DFT results

H2ZnO2 (P-3m1), sheet, 3 layers by r2SCAN+D3(BJ) → cleavage energy 0.66 J/m2
Pb$_2$HfTiO$_6$ (No. 6), neutral O vacancy defect (next to 2 Hf), 30-atom cell by r2SCAN → calculated widest gap near the Fermi level 1.574 eV, calculated gap between filled and empty levels 0.898 eV